formula & symmetry & case & method & remark & result \\
\hline
MgPb2SSe2 & P3m1 & neutral magnesium vacancy, 24-atom cell, from the pure elements & PET-OMat-S (machine-learned potential) & - & formation energy 3.29 eV \\
zirconium nickel germanide (Zr2NiGe2) & C2/m & - & DFT-PBEsol & without LO-TO splitting & highest zone-center phonon frequency 311 cm-1 \\
Ti2Pt2S3Se5 & Pm & arsenic on the sulfur site (site 3 of 3), 1 in 6 & HSE06+D3(BJ) & - & density of states within about 0.4 eV of the Fermi level 0.191 states/eV per atom \\
Ti3Sn intermetallic & Pm-3m & - & DFT (LDA) & - & density of states within about 0.4 eV of the Fermi level 1.534 states/eV per atom \\